{"formula": "Sn6SiGeO16", "sg": "Immm", "xc": "LDA", "heat of formation [eV per atom]": -2.0}
{"formula": "AlLiPI", "sg": "R3m", "xc": "PBE", "heat of formation [eV per atom]": -0.2}